Calculated properties

Q: What does r²SCAN give for Au solute atom in the Σ9 (221)/[1-10] symmetric tilt GB of face-centred cubic Cu (substitutional at a Cu site 0.5 Å from the GB plane, one solute per 0.77 nm²) (remark: this method missed its lab check)?
A: The segregation energy from a substitutional site in bulk Cu (negative if bound) is -0.11 eV.